Calculated properties

According to PBE0, F on O's site in α-Al2O3 (space group R-3c) has a (+/-) thermodynamic transition level above the valence band edge of 7.90 eV.

According to hybrid DFT (HSE06), interstitial Ag in AgCu2PSe4 (space group I-42m) has a (+/0) thermodynamic transition level above the valence band edge of 1.24 eV and a (+/0) thermodynamic transition level below the conduction band edge of 0.01 eV.

According to DFT (r2SCAN), the MnSi2 (100) surface (space group P4/mmm) (Mn-terminated, with 2 Si beneath and, on the other side, terminated by 2 Si, with Mn beneath) has a mean surface excess energy per unit area of 2.00 J m⁻² and an average isotropic surface stress (positive = tensile) of -0.8 N/m.

At the r²SCAN+rVV10 with HSE06 band edges level, Cl at the S position in CdS (space group P63mc) (growth environment in which the defect forms most readily, lattice site 2b (1/3, 2/3, 0.44)) shows an E_f(q = +1, EF = E_VBM) of -1.26 eV and an E_f(q = 0, EF = E_VBM) of 0.89 eV.

At the DFT (r2SCAN) level, the Y3ScO6 (201) surface (space group Ia-3) (Y-terminated, with YO2 beneath, from the bulk band edges) shows an ionisation energy of 5.1 eV.

At the hybrid DFT (HSE06) level, a S vacancy in Mg3HgS4 (space group Pmn21) (site 4b, x/a = 0.24, y/b = 0.34, z/c = 0.13) (remark: further charges may be stable) shows a (2+/0) thermodynamic transition level above the valence band edge of 1.77 eV and a (2+/0) thermodynamic transition level below the conduction band edge of 1.46 eV.

At the r²SCAN with HSE06 band edges level, Sb on Ge's site in La3CuGeS7 (space group P63) shows a (+/0) thermodynamic transition level above the valence band edge of 1.59 eV, a (+/0) thermodynamic transition level below the conduction band edge of 1.12 eV, a (0/-) thermodynamic transition level above the valence band edge of 1.75 eV and a (0/-) thermodynamic transition level below the conduction band edge of 0.96 eV.

At the DFT (r2SCAN) level, the BaPt5 (10-11) surface (space group P6/mmm) (terminated by a half layer of Pt, with Pt and BaPt2 beneath) shows a work function φ of 4.3 eV.